Computed values

formula	case	functional	remark	result
bare monoclinic HfO2(-111)	ordered monolayer of the thiol C11H25NS (R-SH → RS* + H*, R = 11-aminoundecyl, H* on a surface anion), 4.58 molecules per nm², 2 per cell	BEEF-vdW on rev-vdW-DF2 geometries	not checked against measurements; protons moved, so the layer isn't quite the equation's product	average reaction energy per adsorbate (uncoated surface and gas as reference, negative = favourable) -1.34 eV
bare (111) surface of Cu2O	ordered monolayer of the carboxylic acid C12H22O2 (R-COOH → RCOO* + H*, R = undec-10-enyl, H* on a surface anion), coverage 4.84 molecules nm⁻², 3 per surface cell	BEEF-vdW on rev-vdW-DF2 geometries	not checked against measurements; a non-stoichiometric surface may be more stable; not every molecule is bonded to the surface; protons moved, so the layer isn't quite the equation's product; includes a rearrangement of the surface	average reaction energy per adsorbate (uncoated surface and gas as reference, negative = favourable) -1.58 eV
bare (101)-oriented anatase TiO2 substrate	ordered monolayer of the phosphonic acid C8H19O3P (R-PO(OH)2 → RPO3H* + H*, R = octyl, H* on a surface anion), coverage 5.17 molecules nm⁻², 2 per surface cell	BEEF-vdW on rev-vdW-DF2 geometries	not checked against measurements; protons moved, so the layer isn't quite the equation's product	average reaction energy per adsorbate (uncoated surface and gas as reference, negative = favourable) -1.73 eV
clean Cu(111)	ordered monolayer of the phosphonic acid C2H7O3P (R-PO(OH)2 → RPO3H* + ½ H2, R = ethyl), coverage 4.55 molecules nm⁻², 1 per surface cell	rev-vdW-DF2	not checked against measurements	average reaction energy per adsorbate (uncoated surface and gas as reference, negative = favourable) -1.46 eV; areal reaction energy ΔE/A (uncoated surface and gas as reference, ΔE < 0 favorable) -6.7 eV/nm²; work function Φ of the uncoated substrate 5.06 eV
clean Ru(0001)	ordered monolayer of the alkyne C14H26 (R-C≡CH → RCC* + ½ H2, R = dodecyl), coverage 5.29 molecules nm⁻², 1 per surface cell	BEEF-vdW on rev-vdW-DF2 geometries	not checked against measurements	average reaction energy per adsorbate (uncoated surface and gas as reference, negative = favourable) -2.77 eV; work function Φ of the uncoated substrate 5.23 eV
clean Ag(111)	ordered monolayer of the thiol C2H6S (R-SH → RS* + ½ H2, R = ethyl), coverage 3.97 molecules nm⁻², 2 per surface cell	r2SCAN+rVV10 on rev-vdW-DF2 geometries	not checked against measurements; without the metal adatoms that real thiolates bind	average reaction energy per adsorbate (uncoated surface and gas as reference, negative = favourable) -0.94 eV
clean Au(111)	ordered monolayer of the thiol C4H10S (R-SH → RS* + ½ H2, R = butyl), coverage 5.49 molecules nm⁻², 2 per surface cell	rev-vdW-DF2	not checked against measurements; without the metal adatoms that real thiolates bind; without the herringbone reconstruction	average reaction energy per adsorbate (uncoated surface and gas as reference, negative = favourable) -0.68 eV; areal reaction energy ΔE/A (uncoated surface and gas as reference, ΔE < 0 favorable) -3.7 eV/nm²
bare Co(0001)	ordered monolayer of the thiol C11H24OS (R-SH → RS* + ½ H2, R = 11-hydroxyundecyl), 4.76 molecules per nm², 1 per cell	rev-vdW-DF2	not checked against measurements	average reaction energy per adsorbate (uncoated surface and gas as reference, negative = favourable) -2.63 eV; areal reaction energy ΔE/A (uncoated surface and gas as reference, ΔE < 0 favorable) -12.5 eV/nm²; work function Φ of the uncoated substrate 5.23 eV